DFT results

HSE06 predicts that tetragonal CuMg2ScSe4 in I-4 (at 6 GPa) (remark: doubtful) has an electron effective mass m* of 0.87 m₀. PBEsol gives Ba2AlO3Br in P4/nmm an electron effective mass m* of 0.55 m₀. TASK predicts that triclinic C4H12I4N2 in P-1 (at 9 GPa) has an electron effective mass m* of 0.86 m₀. HSE06 predicts that orthorhombic BiCuTe3 in Cmc21 (remark: doubtful) has an electron effective mass m* of 0.31 m₀. mBJ predicts that MgZnC in P-43m has an electron effective mass m* of 0.49 m₀. r²SCAN predicts that monoclinic PbSn5Te6 in C2/m (remark: doubtful: the gap is so narrow that the bands may be inverted) has an electron effective mass m* of 0.12 m₀. vdW-DF-C09 predicts that monoclinic F4H2InK3 in C2/m has an electron effective mass m* of 1.40 m₀. PBEsol predicts that tetragonal Ba3CaS4 in P4/mmm has an electron effective mass m* of 0.44 m₀. PBEsol predicts that tetragonal O3SnZr in P4mm (uniaxial [110] strain of +1%, laterally clamped) has an electron effective mass m* of 0.34 m₀. AM05 predicts that trigonal AgAlBaF6 in P312 (at 1.5 GPa) has an electron effective mass m* of 0.61 m₀. PBEsol predicts that tetragonal AsO8Sc2V in I-4 (uniaxial strain ε = -1% along [001]) has an electron effective mass m* of 3.38 m₀. AM05 gives MgAg2ZrSe4 in I-4 (+3.6% biaxial strain in the (001) plane, other dimensions held) an electron effective mass m* of 0.68 m₀. TASK predicts that triclinic Br4HgIn in P-1 has an electron effective mass m* of 1.63 m₀. LDA predicts that cubic BeSe4Zn3 in P-43m (uniaxial strain ε = -1.5% along [001]) has an electron effective mass m* of 0.12 m₀. MS2 gives LiGeBiS3 in P3m1 an electron effective mass m* of 0.31 m₀. r2SCAN+rVV10 gives triclinic C2H8ClNOPb in P-1 an electron effective mass m* of 3.09 m₀. r²SCAN gives CoIn2TiO6 in R3 (remark: doubtful: the result may have an error that comes from the set-up or the analysis) an electron effective mass m* of 0.46 m₀. PBEsol predicts that monoclinic BaBi4O12Sr in C2/m (-0.8% (001) biaxial strain) has an electron effective mass m* of 0.40 m₀. PBEsol predicts that chalcopyrite ZnGeAs2 in I-42d (at 1 GPa) (remark: doubtful: the gap is so narrow that the bands may be inverted) has an electron effective mass m* of 0.02 m₀. HSE06 gives tetragonal Ca3HfO7Ti in I4mm an electron effective mass m* of 0.67 m₀. r²SCAN predicts that tetragonal Ca2Cu2O2S2Zn in I4/mmm (+3% (100) biaxial strain) has an electron effective mass m* of 0.24 m₀. rev-vdW-DF2 gives triclinic O6PdPtSe2 in P-1 (uniaxial [001] strain of -3%, laterally clamped) an electron effective mass m* of 1.39 m₀. r²SCAN predicts that tetragonal BaHfO6Pb2 in P4mm has an electron effective mass m* of 0.22 m₀. LDA gives rhombohedral Bi2GeTe4 in R-3m (uniaxial strain ε = -3.6% along [11-20]) (remark: doubtful: the gap is so narrow that the bands may be inverted) an electron effective mass m* of 0.08 m₀.